DFT results

Crystal, Case, Method, Remark, Result
S-for-Si substitution at the (131) twin interface in TiSi2 with the C54 structure, "one solute per 0.73 nm² of boundary, lattice parameters ordered a < b < c", GGA-PBEsol, not checked against measurements, segregation energy from a substitutional site in bulk TiSi2 (negative if bound) (most stable site) -0.24 eV
Al substituting for Ti at the coincidence interface of C54 TiSi2(001) with Si-terminated 3C-SiC(111), "solute density one per 0.59 nm², 3:7 coincidence cell, 10.7° rotation, SiC strained by 1.6% and 1%, cell setting with a shortest and c longest", RPBE, "not checked against measurements; an idealized interface, with no sites tried inside the SiC", segregation energy from a substitutional site in bulk TiSi2 (negative if bound) (most stable site) -1.19 eV
Cl_Si at the coherent C54-TiSi2(001)/O-terminated SiO2(0001) (α-quartz) interface, "substituting for Si 0.2 Å from the interface plane, one solute atom per 0.59 nm², matched at 1:1 surface cells, rotated by 0.1°, SiO2 strained by -2.9% and -3.4%, with a the shortest axis and c the longest", r²SCAN, "not checked against measurements; an idealized interface, with no sites tried inside the SiO2; the solute relaxes over 1 Å off that site", segregation energy from a substitutional site in bulk TiSi2 (negative if bound) -1.12 eV